Calculated properties

- reduced-density amorphous InGaZnO₄ (ρ = 4.75 g cm⁻³), O atom (bonded to 1 In and 3 Zn; 3.64 Å from the defect) at interstitial H (charge -1; as a hydroxyl; nearest metals Ga at 2.4 Å, Zn at 2.6 Å, In at 2.8 Å, Zn at 3.3 Å and Zn at 3.4 Å): HSE06 on r²SCAN geometries (remark: such values missed their lab check; a learned potential made the glass; metals trap two of the electrons, and in HSE06 such forms are almost never as stable as charge +1; includes a lasting rearrangement of the glass; the sign means little, as η is near 1) ¹⁷O quadrupolar coupling constant C_Q -2.86 MHz
- amorphous In-Ga-Zn oxide (In:Ga:Zn = 2:2:1), O atom (bonded to 1 In, 1 Ga and 1 Zn; to 2 In, 1 Ga and 1 Zn without the defect; 3.75 Å from the defect) at interstitial H (charge +1; as a hydroxyl; nearest metals Ga at 2.3 Å, Ga at 2.4 Å, Ga at 2.6 Å, Zn at 2.7 Å and In at 2.7 Å): HSE06 on r²SCAN geometries (remark: such values missed their lab check; a learned potential made the glass) ¹⁷O quadrupolar coupling constant C_Q 5.34 MHz